When Ge7C [P-43m] is calculated with r2SCAN, the density of states within about 0.2 eV of the Fermi level is 0.075 states/eV per atom, the shear modulus (Hill average) is 59.27 GPa, the Young's modulus (Hill average) is 144.1 GPa, the elastic constant C11 is 144.9 GPa, the elastic constant C12 is 54.42 GPa and the elastic constant C44 is 71.00 GPa.
We ran LDA+U+SOC on ZnGd3O [R-3m] (on the lattice of MgGd3O) and found that its density of states within about 0.4 eV of the Fermi level is 0.675 states/eV per atom, its largest spin moment on one atom is 6.946 μB and its largest orbital moment on one atom, in size is 0.002 μB.
When LaRu12B6 [R-3m] is calculated with LDA+SOC, the density of states within about 0.4 eV of the Fermi level is 0.716 states/eV per atom.
When NbTa4CrB6 [P2/m] is calculated with HSE12s, the volume is 11.4 Å³/atom.
We ran DD-RSH-CAM on C4H6Se2 [P21/c] and found that its computed band gap is 3.40 eV.
We ran r2SCAN on Sn2YNaO6 [P4/mmm] and found that its mean electron effective mass is 0.26 m_e.
We ran rev-vdW-DF2 on Sc2S2Se [R3m] (remark: without LO-TO splitting) and found that its highest zone-center phonon frequency is 341 cm-1.
We ran PBEsol on SiO2 [I41/amd] (relaxed from anatase) and found that its energy relative to the I41/amd structure is 114.5 meV/atom.
We ran r2SCAN on Al3In5PSb7 [Pmm2] and found that its mean electron effective mass is 0.06 m_e.
When Y2C3N6 [C2/m] is calculated with AM05 (remark: doubtful: it includes the strain energy of another functional's geometry), the formation energy is -0.89 eV/atom.
As measured, unstrained CdS (sphalerite, F-43m) has a band gap of 2.42 eV (298 K). When zinc-blende CdS (+0.75% shear deformation between [110] and [001]) is calculated with LDA (VWN), the computed band gap is 0.79 eV.
When Pd2FeMn [I4/mmm] (at the lattice parameters of TiFePd2) is calculated with SevenNet-l3i5 (machine-learned potential), the elastic constant C44 is 52.36 GPa, the Poisson's ratio (Hill average) is 0.352, the longitudinal speed of sound in a polycrystal is 4.244 km/s, the transverse speed of sound in a polycrystal is 2.030 km/s and the elastic Debye temperature is 279.7 K.
We ran PET-OMat-S (machine-learned potential) on HfO2 [P42/nmc] (-1.6% [110] uniaxial strain) and found that its energy relative to the unstrained cell is 3.848 meV/atom and its uniaxial stress, positive in tension is -6.845 GPa.
We ran HSE06 on Ca4K2RbCsAs4 [I4mm] and found that its volume is 35.1 Å³/atom.
When ZrNb2SeTe5 [P3m1] (biaxially strained by +2.4% in the (0001) plane) is calculated with r²SCAN+D3(BJ) (remark: doubtful), the energy relative to the unstrained cell is 10.03 meV/atom.
We ran r2SCAN on Cd3STe2 [Imm2] (-2% biaxial strain in the (001) plane) and found that its longest distance from Cd to its first shell of neighbours is 2.824 Å and its strain normal to the (001) plane is 2.794 %.
We ran r²SCAN+rVV10 on Au5Co [P4/mmm] (biaxially strained by +1.5% in the (001) plane) (remark: doubtful: the run may have ended in a false, metastable or unconverged electronic or spin state) and found that its density of states within about 0.2 eV of the Fermi level is 0.677 states/eV per atom, its spin polarisation near the Fermi level is -61.19 %, its largest spin moment on one atom is 2.076 μB, its energy relative to the unstrained cell is 28.79 meV/atom and its mean in-plane stress, positive in tension is 1.185 GPa.
We ran SevenNet-l3i5 (machine-learned potential) on CoFe5Mn2 [P3m1] and found that its volume is 10.9 Å³/atom.
We ran GFN1-xTB (tight binding) on ZrS3 [P21/m] (-1.5% [001] uniaxial strain) (remark: doubtful: it relaxed to a cell whose proportions differ from the given one's by over 8%) and found that its volume is 18.8 Å³/atom.
When FeLuSi [P4/nmm] is calculated with PBEsol, the volume is 16.2 Å³/atom.
When Al4BPAs4 [Imm2] is calculated with PBEsol, the volume is 20.4 Å³/atom.
When Mg2PbHg4Te7 [R3m] is calculated with PBEsol, the volume is 35.7 Å³/atom.
We ran r2SCAN on YInSe2 [C2/c] (at the lattice parameters of InBiSe2) and found that its computed band gap is 0.00 eV.
We ran LDA on W2Mo3N5 [P-6m2] and found that its computed band gap is 0.00 eV.
When CoIrHfSc [F-43m] (biaxially strained by +2% in the (110) plane) is calculated with MS-PBEl, the density of states within about 0.2 eV of the Fermi level is 0.331 states/eV per atom, the mean Fermi velocity is 4.801 10⁵ m/s, the spin polarisation near the Fermi level is 62.62 % and the largest spin moment on one atom is 1.420 μB.
When Cs2Li2ZrSe4 [C222] is calculated with GAM (remark: doubtful), the mean electron effective mass is 1.35 m_e.
We ran HSE06 on RbUO3Cl [P21/m] (+3% uniaxial strain along [100]) and found that its computed smallest direct gap is 3.835 eV.
When double perovskite TaAlSr2O6 is calculated with SevenNet-l3i5 (machine-learned potential), the volume is 12.2 Å³/atom.
We ran MACE-MPA-0 (machine-learned potential) on NiZr8 [I4/mmm] and found that its elastic constant C11 is 51.86 GPa, its elastic constant C12 is 134.9 GPa, its elastic constant C13 is 75.26 GPa, its elastic constant C33 is 118.0 GPa and its elastic constant C44 is 32.10 GPa.
We ran LDA+U on Mn2NiFeO6 [R3] (remark: not the ground state) and found that its net magnetic moment is 1.20 μB/atom.
When TiRu5Al4 [P4/mmm] is calculated with PET-OMat-S (machine-learned potential), the elastic constant C44 is 103.9 GPa, the Poisson's ratio (Hill average) is 0.287, the longitudinal speed of sound in a polycrystal is 6.396 km/s, the transverse speed of sound in a polycrystal is 3.494 km/s and the elastic Debye temperature is 483.7 K.
We ran PBEsol+D3 on C2H6N10S2 [P-1] and found that its formation energy is -0.19 eV/atom.